r2SCAN+rVV10 gives the reaction N-H* + Sn(tBu)(NMe2)3 → N-Sn(tBu)(NMe2)2* + HNMe2 (first ligand exchange) on β-Si3N4(0001) terminated with 6.0 NH2 and 6.0 NH groups per nm² (1.50 nm² surface cell) (remark: not checked against measurements; includes a rearrangement after desorption) a desorption energy E_des of the gaseous product of -0.63 eV.
r2SCAN+rVV10 gives the etch step *AsH2 + *AsH → *As + AsH3(g) (AsH3 forming from AsH2 and a neighbouring AsH; once the site has reacted with 3 HCl) on clean (110) facet of GaAs (1.35 nm² supercell) (remark: not checked against measurements; a better way to the gas may need less; the product's form varies between like surfaces) a desorption energy of the gas-phase product of 0.83 eV.
RPBE//r2SCAN+rVV10 predicts that the etch step (*O)3SiCl + HF(g) + H2O(g) → (*O)2SiClF + *OH + H2O(g) (HF breaking the Si-O back bond, with H2O as the proton's relay) on α-cristobalite SiO2(101) surface with a coverage of 4.9 Cl/nm² (1.63 nm² supercell) (remark: not checked against measurements; a better way to the gas may need less; the product is barely a minimum) has a desorption energy of the gas-phase product of -0.04 eV.